DFT results

## GaPt12Mn3 (space group P4/mmm)
MACE-MPA-0 (machine-learned potential) results
Voigt–Reuss–Hill shear modulus: 81.23 GPa
Young's modulus (Voigt–Reuss–Hill average): 217.8 GPa
elastic stiffness c11: 306.1 GPa
elastic stiffness c12: 190.0 GPa
elastic stiffness c13: 189.6 GPa
elastic stiffness c33: 301.3 GPa

## Al3Cu2RhHf3 (space group P31m)
LDA results
N(E) within ~0.4 eV of EF: 0.669 states/eV per atom

## PdCu4Sb (space group F-43m), Li substituting for Cu, 1 in 16
HSE06 results
substitution energy E_sub: -0.48 eV

## GaMg2(10-10) surface (space group R32), 4.6 Å thick film
AM05 results
computed Eg: 0.00 eV

## Co2MnSe6 (space group C2/m), free-standing 2D crystal, 2-layer slab
LDA results
N(E) within ~0.2 eV of EF: 0.435 states/eV per atom
near-EF spin polarization: 5.26 %
largest single-site spin moment (m_max): 2.946 Bohr magnetons

## LaPtAuSi2, (100) film, about 11 Å thick (on the ordered crystal's own axes), with Pd for the outermost Au
r2SCAN results
E_vac − EF: 3.95 eV

## Ir3Mg2Sb, thin (10-10)-oriented layer, ca. 8 Å thick, in the ordered crystal's own setting, outermost Mg sites occupied by Zn
PBEsol results
E_vac − EF: 4.95 eV

## Ni2Hf2Mg (space group P4/mbm)
PBEsol+DMFT results
long-time d-shell moment in the paramagnet (maximum over sites): 0.033 Bohr magnetons
highest instantaneous on-site magnetic moment of the d electrons: 1.030 Bohr magnetons
effective mass enhancement: 1.062